Simulation summary

## (100)-oriented CrRh₂Co surface (I4/mmm), 7.4 Å film
GGA-PBEsol results
remark: doubtful
work function φ: 4.88 eV